Calculated properties

| Formula | Space group | Method | Result |
|---|---|---|---|
| PdBiF6 | No. 225 | r2SCAN | ratio of absorption cross-section to particle volume for a small sphere suspended in water at wavelengths of 400 to 700 nm 10 μm²/μm³; ratio of absorption cross-section to particle volume for a small sphere suspended in water at wavelengths of 700 to 1350 nm 23 μm²/μm³ |
| 1T-Nb2CS2 | - | r2SCAN+rVV10 | N(EF) 0.29 per eV per atom |
| Sn3As2Te2S4 | R-3m | r2SCAN + SOC | SOC-induced valence-band spin splitting 0.00 meV; spin-splitting parameter α of the valence band 0.00 eV Å; spin-splitting energy ΔE (CB) 0.00 meV; spin-splitting strength α in the conduction band 0.00 eV Å |
| In4MnAgS8 | No. 160 | r2SCAN | enthalpy of formation -0.73 eV per atom |